DFT results

Compound & Symmetry & Case & Theory & Remark & Theoretical band-gap energy [eV] & experiment \\
\hline
Mg2STe & I-42d & - & HSE & - & 3.4 & - \\
tetragonal ZrRuPdGa & I$\bar{4}$m2 & - & PBEsol+SOC & - & 0.0 & - \\
tetragonal aluminum monophosphide & P4$_{2}$/mnm & - & DD-PBE0 & - & 2.6 & AlP (zincblende, F-43m): band gap = 2.45 eV (298 K, indirect) \\
IrRhZnAl & F-43m & -0.8% biaxial strain in the (110) plane & LDA (VWN) & - & 0.0 & - \\
orthorhombic Au$_{3}$In & Pmm2 & in the unit cell of Au$_{3}$Ag & HSE & - & 0.0 & - \\
monoclinic lutetium sesquiselenide & C2/m & - & MGGAC & - & 1.9 & - \\
orthorhombic MgCd$_{3}$SeTe$_{3}$ & Amm2 & - & HSE & - & 1.6 & - \\
InGa5PAs5 & Pmm2 & on the lattice of InGa5PSb5 & HSE & - & 0.0 & - \\
rhombohedral hafnium(IV) sulfide & R$\bar{3}$m & uniaxial [0001] strain of -1% & PBE0 & doubtful: the step to a band edge, which was taken from another method's bands, may not hold here & 2.7 & unstrained HfS2 (P-3m1): band gap = 1.96 eV (indirect) \\
Rb2AuBr & P4/mmm & - & WC & - & 1.4 & - \\
orthorhombic ScGaAl$_{2}$N$_{4}$ & Pmm2 & (001) in-plane biaxial strain of -1% & HSE & - & 3.8 & - \\
monoclinic Hg$_{3}$PClI$_{2}$ & Pm & - & HSE & - & 1.7 & - \\
tetragonal La$_{3}$Y$_{3}$Au$_{4}$Zn$_{2}$ & I4/mmm & - & r²SCAN & - & 0.0 & - \\
monoclinic Ag$_{2}$ZnSiS$_{2}$Se$_{2}$ & C2 & - & GGA-PBEsol & - & 0.7 & - \\
CaLa2SiO6 & R-3 & - & SCAN0 & - & 7.2 & - \\
CdAs2 & I4122 & - & HSE & - & 0.9 & band gap = 1.0 eV (tetragonal) \\